{"compound": "Si2H6 adsorbed on GaN(0001), with OH on three in four of the top Ga atoms and H2O on the rest", "system": "coverage 0.95 per nm², intact", "method": "r²SCAN+rVV10", "remark": "the slab has an unscreened polarization field; the surface is metastable, as it has a lower form", "closest nonbonded contact between adsorbate Si and surface O [Å]": 3.22, "maximum change in Si–Si bond length upon adsorption [Å]": 0.010, "largest change in Si–H bond distance upon adsorption [Å]": 0.003}